Computed values

formula	space group	case	theory	shortest Cl–Cd bond length, q = -1 [angstrom]
wurtzite CdS	P63mc	interstitial Cl	r2SCAN+rVV10	2.64